| crystal | space group | functional | r2SCAN conduction-band effective mass along the lightest intralayer direction [m_e] | r²SCAN intralayer electron mass anisotropy ratio (heaviest/lightest direction) |
|---|---|---|---|---|
| LaHgI5 | C2/m | derived from a calculation of effective masses (r²SCAN on HSE06+D3's structure, without spin-orbit coupling) | 0.77 | 9.8 |